Simulation summary

Within r²SCAN+D3(BJ), In4N3Sb (Pmm2) (remark: doubtful) is found to have an electronic DOS in a window of about ±0.2 eV centered on the Fermi energy of 0.151 states/eV per atom.